Computed values

| crystal | system | functional | remark | log₁₀ of the uptake-rate ratio of TiN(100) to Al2O3 at 150 °C | log₁₀ of the uptake-rate ratio of TiN(100) to Al2O3 at 250 °C | log₁₀ of the uptake-rate ratio of TiN(100) to Al2O3 at 350 °C |
|---|---|---|---|---|---|---|
| bare TiN(100) vs. amorphous Al2O3 (7.2 OH nm⁻²) | initial uptake of dicarbonyl(methylcyclopentadienyl)(nitrosyl)molybdenum after the inhibitor acetic acid (100 Pa; a layer with a one-molecule gap in each cell wherever it stays), under 10 Pa of precursor | transition-state theory on optB88-vdW//r2SCAN+rVV10 (no better than guessing on published processes) | r2SCAN+rVV10 missed its lab check on sticking probabilities; first steps on ideal surfaces, not a film's selectivity; one patch of a glass that a learned potential made; the slab has a lower form; this approach missed its lab check on selectivity; uptake on Al2O3 is rough; uptake on TiN(100) may be too low | 14.8 | 12.9 | 11.0 |